Simulation summary

rhombohedral B$_6$P in R-3m, rhombohedral, P monovacancy ($\mathrm{V_{P}}$)
functional: r2SCAN with HSE06 band edges
unpaired electron count at charge +1: 0.00
unpaired electron count at charge 0: 1
unpaired electron count at charge -1: 0.00
unpaired electron count at charge -2: 1

rhombohedral AlCdSbTe in R3m, rhombohedral, Si dopant on an Al site ($\mathrm{Si_{Al}}$)
functional: r2SCAN+rVV10 with HSE06 band edges
unpaired electron count at charge +1: 0.00
unpaired electron count at charge 0: 1
unpaired electron count at charge -1: 0.00

hexagonal antiperovskite Ba$_3$SbN, N monovacancy ($\mathrm{V_{N}}$)
functional: r2SCAN+rVV10 with HSE06 band edges
remark: further charges may be stable
unpaired electron count at charge +3: 0.00
unpaired electron count at charge +2: 1
unpaired electron count at charge +1: 0.00

ZnAl2S4 in Fd-3m, S on Zn's site
functional: r2SCAN with HSE06 band edges
unpaired electron count at charge +2: 0.00
unpaired electron count at charge +1: 1
unpaired electron count at charge 0: 0.00
unpaired electron count at charge -1: 1
unpaired electron count at charge -2: 0.00

rhombohedral Pt$_3$Ca$_2$O$_8$ in R-3m, rhombohedral, O monovacancy ($\mathrm{V_{O}}$), multiplicity 6, Wyckoff letter c, fractional position 0, 0, 0.1
functional: r2SCAN with HSE06 band edges
remark: further charges may be stable
unpaired electron count at charge 0: 0.00
unpaired electron count at charge -2: 2

hexagonal HfK$_2$H$_6$ in P-62m, hexagonal, Zr dopant on a Hf site ($\mathrm{Zr_{Hf}}$)
functional: r2SCAN with HSE06 band edges
remark: further charges may be stable
unpaired electron count at charge 0: 0.00
unpaired electron count at charge -1: 1

orthorhombic Nb$_6$LiCl$_{19}$ in Pmma, orthorhombic, H interstitial ($\mathrm{H_{i}}$)
functional: r2SCAN+rVV10 with HSE06 band edges
unpaired electron count at charge +1: 0.00
unpaired electron count at charge 0: 1
unpaired electron count at charge -1: 0.00

Mg3As2 in Ia-3, O on As's site, site 24d at 0.27 0 0.25
functional: r2SCAN with HSE06 band edges
unpaired electron count at charge +1: 0.00
unpaired electron count at charge 0: 1
unpaired electron count at charge -1: 0.00

monoclinic Ga$_7$BN$_8$ in Cm, monoclinic, B antisite on the N site ($\mathrm{B_{N}}$), 4b site (0.08, 0.28, 0.53)
functional: r2SCAN with HSE06 band edges
remark: further charges may be stable
unpaired electron count at charge +2: 0.00
unpaired electron count at charge -1: 1
unpaired electron count at charge -2: 0.00

monoclinic Ti$_2$La$_2$O$_7$, F dopant on an O site ($\mathrm{F_{O}}$), position 2a, x/a = 0.4, y/b = 0.76, z/c = 0.06
functional: r2SCAN with HSE06 band edges
remark: further charges may be stable
unpaired electron count at charge +1: 0.00
unpaired electron count at charge 0: 1

tetragonal SnTiO$_4$ in I4$_1$md, tetragonal, F dopant on an O site ($\mathrm{F_{O}}$), 8b site (0, 0.2, 0.24)
functional: r2SCAN with HSE06 band edges
remark: further charges may be stable
unpaired electron count at charge +1: 0.00
unpaired electron count at charge 0: 1

beta-SnB$_4$O$_7$, O interstitial ($\mathrm{O_{i}}$)
functional: r2SCAN with HSE06 band edges
remark: further charges may be stable
unpaired electron count at charge +1: 1
unpaired electron count at charge 0: 0.00
unpaired electron count at charge -2: 0.00

BaSrCu₂Se₂F₂ in P4mm, V_Se, Wyck. 1a, frac. coords. 0 0 0.5
functional: r2SCAN with HSE06 band edges
unpaired electron count at charge +2: 0.00
unpaired electron count at charge 0: 0.00
unpaired electron count at charge -1: 1
unpaired electron count at charge -2: 0.00

tetragonal HgMgSi$_2$P$_4$ in I-4, tetragonal, Co dopant on a Mg site ($\mathrm{Co_{Mg}}$)
functional: r2SCAN with HSE06 band edges
unpaired electron count at charge +1: 2
unpaired electron count at charge 0: 3
unpaired electron count at charge -1: 2

Na2HfSi2O7 in P-1, N on O's site, site 2i at 0.22 0.61 0.83
functional: r2SCAN with HSE06 band edges
remark: further charges may be stable
unpaired electron count at charge 0: 1
unpaired electron count at charge -1: 0.00

monoclinic CaTa$_2$O$_{21}$P$_6$ in C2/m, monoclinic, La dopant on a Ca site ($\mathrm{La_{Ca}}$)
functional: r2SCAN with HSE06 band edges
remark: further charges may be stable
unpaired electron count at charge +1: 0.00
unpaired electron count at charge 0: 1